Computed values

Compound; Symmetry; System; Functional; Remark; Result
CoRh2Se2S2; Imma, orthorhombic; -; HSE06; doubtful: it includes the strain energy of another functional's geometry; enthalpy of formation -0.4 eV/atom
La4PTe2S; P2/m; -; HSE06; -; softest optical mode frequency at q = 0 (negative if unstable) 69.65 cm^-1
BeHg2SSe2; Imm2, orthorhombic; -; PBEsol; -; "density ρ 7.146 g/cc; average nearest-neighbour interatomic distance 2.414 Å; cell parameter a 3.913 Å; cell length b 3.981 Å; lattice parameter c 17.90 Å; mean Hg-site bond distance (CN = 4) 2.608 Å"
CrB-type vanadium monoboride; -; -0.75% axial strain in the [100] direction; SevenNet-0 (machine-learned potential); -; "strain energy 0.348 meV/atom; uniaxial stress (+ tensile, − compressive) -1.583 GPa"
Y2PdMn3Ga4; P-4m2; -; AM05; doubtful: it includes the strain energy of another functional's geometry; enthalpy of formation -0.3 eV/atom
NaCaLuH6; P-6, hexagonal; biaxially strained by -0.8% in the (11-20) plane; HSE06; -; "cell parameter a 5.743 Å; lattice parameter c 3.378 Å; density ρ 4.176 g/cc; average nearest-neighbour interatomic distance 2.186 Å; min. H–1NN distance 2.164 Å; largest H–ligand distance in the first coordination shell 2.603 Å"
Fr2KAlCl6; Fm-3m, cubic; -; HSE06; -; "cell parameter a 10.78 Å; density ρ 3.842 g/cc; average nearest-neighbour interatomic distance 2.707 Å"
V7Co; Pm-3, cubic; -; HSE06; -; computed energy gap 0.0 eV
ordered Mg0.25Hg0.75S0.5Se0.5; R3m, rhombohedral; -; PBEsol; -; compression modulus 54 GPa
Au2CuPbTe4; I-42m, tetragonal; -; PET-MAD-S 1.6 (machine-learned potential); -; softest optical mode frequency at q = 0 (negative if unstable) 27.96 cm^-1
Sr4Hf4O11; Amm2; -; r²SCAN; -; median of the energy distribution of optical transitions 7.551 eV
C6H4ClNO2; P-1, triclinic; -; r²SCAN+rVV10; -; harmonic mean of the directional hole effective masses 3.020 mₑ
Nb6Mo5Ni; Immm, orthorhombic; -; r²SCAN-L; -; density of states within about 0.4 eV of the Fermi energy 0.746 states/eV per atom
Ta2HfS2Se4; P3m1, trigonal; under 1 GPa pressure; r²SCAN+D3(BJ); -; volume change -2.535 %
Zr2WSi2; P4/mbm; -; PET-MAD-S 1.6 (machine-learned potential); -; enthalpy of formation -0.8 eV/atom
Sn2VS3Te3; P3m1, trigonal; -; rev-vdW-DF2; -; cell volume per atom 25 Å³/atom
GaAlNSb; Pmc21, orthorhombic; -; r²SCAN; -; compression modulus 90 GPa
Tl2PdF3Br; Amm2, orthorhombic; +6.75% [001]/[100] shear strain; HSE06; doubtful; harmonic mean of the directional hole effective masses 1.365 mₑ
YNaPb2S4; P2/m, monoclinic; -; r²SCAN; doubtful; m_e* 0.72 mₑ
Ta4WC4; I4/m, tetragonal; -; AM05; -; density of states within about 0.2 eV of the Fermi energy 0.250 states/eV per atom
K2O; -; sheet, on the lattice of Tl2O; PBEsol; -; softest optical mode frequency at q = 0 (negative if unstable) 138.1 cm^-1
ordered Be3Cd0.5Hg0.5Te4; F-43m, cubic; -; HSE06; -; "energy at which optical absorption first reaches 10 per micrometre 3.393 eV; optical reflectivity at a wavelength of 589 nm 23.26 %; 589 nm refractive index 2.862; imaginary refractive index (589 nm) 0.059; 193 nm refractive index 2.196; imaginary refractive index (193 nm) 2.803"
WPt6Ga; P4/mmm; -; PBEsol; -; softest optical mode frequency at q = 0 (negative if unstable) 75.68 cm^-1
Ir2CoNiAl4; P4mm, tetragonal; -; HSE06; without LO-TO splitting; highest Γ-point phonon frequency 448 cm^-1